{"compound": "GaB3Sb3As", "space_group": "Pmm2", "method": "PET-MAD-S 1.6 (machine-learned potential)", "lowest ω_opt(Γ) (< 0 if imaginary) [1/cm]": 89.59}